DFT results

rSCAN predicts that MoPt3 [Pm-3m] has a volume per atom of 15.4 Å³/atom.

PBEsol+DMFT predicts that 1T-VTe2 (+1.5% (0001) biaxial strain) has a max. long-lived d moment (PM state) of 1.037 μ_B, a maximum short-time (τ = 0) d-shell moment of 2.147 μ_B and a quasiparticle mass enhancement of 2.023.